{"compound": "PdAgCu4Sn2", "space_group": "Pm", "system": "neutral Sn vacancy (site 2 of 2), 32-atom cell, from the pure elements", "method": "HSE", "remark": "doubtful: it includes the strain energy of another functional's geometry", "formation energy [eV]": 1.77}
{"compound": "rutile VO2", "space_group": "P42/mnm", "method": "HSE", "remark": "doubtful: it includes the strain energy of another functional's geometry", "formation energy [eV per atom]": -2.52, "lab value": "formation enthalpy = -713 kJ/mol (tetragonal)"}
{"compound": "NiAgBi2", "space_group": "P-3m1, No. 164", "system": "(11-20)-oriented surface, 12.9 Å thick", "method": "OFR2", "remark": "doubtful", "density of states within about 0.2 eV of the Fermi level [states/eV per atom]": 0.455}
{"compound": "CoSn", "space_group": "P63/mmc, No. 194", "system": "(10-10)-oriented surface, 13.3 Å thick", "method": "r²SCAN", "mean distance to the nearest neighbour [Å]": 2.503, "distance between the film's outermost nuclei [Å]": 11.66, "shortest distance between two atoms [Å]": 2.398}